alpha-yttrium fluorosulfide(100) slab (space group P4/nmm, #129), 3.7-Å-thick slab
functional: r²SCAN+D3(BJ)+SOC
conduction band minimum below the vacuum level: 3.1 eV

CsCdAs(100) slab (space group P4/nmm, #129), 11.5-Å-thick slab
functional: HSE06
conduction band minimum below the vacuum level: 2.4 eV

Ti₂Te₃(010) slab (space group C2/m, #12), 3.7-Å-thick slab
functional: HSE06
conduction band minimum below the vacuum level: 4.3 eV

Ba₂CoB₂O₆(100) slab (space group C2/m, #12), 12.5-Å-thick slab
functional: r2SCAN
remark: not the ground state
conduction band minimum below the vacuum level: 1.8 eV

Li₂TlAsI₆, (112̄0)-oriented slab, thickness: approx. 11 Å, indexing: ordered cell
functional: PBEsol
conduction band minimum below the vacuum level: 4.4 eV

Ba2MgO3 (space group C2/c), (001) surface, 6.2 Å film
functional: HISS
conduction band minimum below the vacuum level: 1.2 eV

IrSiTe(100) slab (space group P2₁/c, #14), 5.8-Å-thick slab
functional: r2SCAN
conduction band minimum below the vacuum level: 5.2 eV

AlP₃, (101̄1)-oriented slab, approximately 10 Å thick, with Ga on the outermost Al sites
functional: HISS
remark: doubtful: this k-mesh is coarse for a metal
conduction band minimum below the vacuum level: 4.4 eV